Formula, Space group, System, Functional, Remark, Result
YTaN2, "P6_3/mmc, #194", "Gd atom occupying an Y lattice site (GdY), 1/8 substitution", r²SCAN, -, density of states within about 0.4 eV of the Fermi level 0.039 states/eV per atom; spin polarisation near the Fermi level 7.00 %; net spin moment of the cell 7.022 μB; largest spin moment on one atom 6.906 μB
HfZrO, "P3m1, #156", -, PBEsol, -, density of states within about 0.4 eV of the Fermi level 0.331 states/eV per atom; shear modulus (Hill average) 100.3 GPa; Young's modulus (Hill average) 254.3 GPa; elastic constant C11 321.1 GPa; elastic constant C12 97.99 GPa; elastic constant C13 122.6 GPa
CaPdZn11, "P-1, #2", -, HSE06, -, density of states within about 0.4 eV of the Fermi level 0.286 states/eV per atom
Zr5Sn3, "P6_3/mcm, #193", "Cd atom occupying a Sn lattice site (CdSn), 1/12 substitution", r²SCAN, -, density of states within about 0.4 eV of the Fermi level 0.586 states/eV per atom
HfNbWC3, "P3m1, #156", -, HSE06, -, density of states within about 0.4 eV of the Fermi level 0.280 states/eV per atom
Ti5TaC5, "P-1, #2", "neutral Ti vacancy (VTi) (site 2 of 3), simulation box of 33 atoms", HSE06, "doubtful: the average over energy may be far from the value at the Fermi level itself, and can even change the other way", density of states within about 0.4 eV of the Fermi level 0.262 states/eV per atom
WRuIr2O8, "Cmm2, #35", -, LDA, -, density of states within about 0.4 eV of the Fermi level 0.498 states/eV per atom
RhHg2, "P4/mmm, #123", "Cd atom occupying a Hg lattice site (CdHg), 1/16 substitution", r2SCAN+SOC, -, density of states within about 0.4 eV of the Fermi level 0.386 states/eV per atom
TiNbWRu, "Pmmm, #47", -, r2SCAN+SOC, -, density of states within about 0.4 eV of the Fermi level 0.578 states/eV per atom
W3MoGe2Si6, "C2/m, #12", "Al atom occupying a Ge lattice site (AlGe), 25% Al-doped", HSE06, -, density of states within about 0.4 eV of the Fermi level 0.154 states/eV per atom
Y2ScGa2, "P4/mbm, #127", -, r2SCAN+SOC, -, density of states within about 0.4 eV of the Fermi level 0.876 states/eV per atom
CrIr8, "I4/mmm, #139", "Cu atom occupying an Ir lattice site (CuIr) (next to 1 Cr and 11 Ir), 1/24 substitution", PBEsol, -, density of states within about 0.4 eV of the Fermi level 0.878 states/eV per atom